Computed values

According to r2SCAN+U, monoclinic Pu2Br2F3 in C2/m has an abs(m_spin) on Pu (SOC) of 4.63 μ_B.

At the r2SCAN level, trigonal PtFe8Nb3 in P3m1 shows an abs(m_spin) on Pt (SOC) of 0.23 μ_B and a total ms (with SOC) of 17.55 μB per formula unit.

At the r2SCAN level, V3SnN in Cmcm shows an abs(m_spin) on V (SOC) of 0.98 μ_B.

According to r2SCAN+U, trigonal NpU2Ba3O9 in P-3m1 has an abs(m_spin) on U (SOC) of 1.55 μ_B, an abs(m_spin) on Np (SOC) of 2.46 μ_B and a total ms (with SOC) of 6.69 μB per formula unit.